| crystal | symmetry | case | functional | volume [A^3/atom] |
|---|---|---|---|---|
| HfTa2Nb2C5 | P-1 | ordered P-1 structure | PET-OMAD-S (machine-learned potential) | 11.2 |